Computed values

scandium zirconium sulfide (Sc4Zr9S24) in P-31m, (2-1-11)-oriented surface by r2SCAN+rVV10 -> surface formation energy 0.63 J m⁻²
Sc-Ti-Ir compound ScTi2Ir3 in C2/m, (11-2)-oriented surface by PBEsol -> work function Φ 4.21 eV
copper hafnium tantalum oxide (Cu3HfTa3O12) in R-3 by r2SCAN -> atomic volume 11.5 Å³ per atom
lead bismuth telluride (Pb13Bi10Te15) in Cm by r2SCAN+rVV10 -> calculated band gap Eg 0.00 eV
barium hafnium nitride (BaHf4N6) in Cmmm by HSE06 -> calculated direct band gap 2.24 eV, calculated band gap in the presence of spin-orbit coupling 2.19 eV
ordered Cd0.75Zn0.25O in R-3m by DD-RSH-CAM with spin-orbit coupling -> calculated minimum direct energy gap less the fundamental gap with the dielectric-dependent range-separated hybrid DD-RSH-CAM 0.09 eV
CaSnO3 in R-3 by r2SCAN -> K0 138 GPa; vs experiment: CaSnO3 (Pnma): bulk modulus = 163 GPa
magnesium mercury indium selenide (MgHgIn4Se8) in Pm by r2SCAN+rVV10 -> net spin moment 0.00 μB per atom
MgSi4C4O in R3m by r2SCAN+rVV10 -> elastic shear modulus 173 GPa, Young's modulus E 406 GPa
magnesium ruthenium iodide (Mg3RuI8) in R-3m by HSE06+D3 -> atomic volume 30.9 Å³ per atom
YCu2ScTe2Se2 in P3m1 by HSE06 -> formation energy -1.25 eV per atom
LiCu3AlSbO6 in P6322 by HSE06 -> calculated band gap Eg 2.42 eV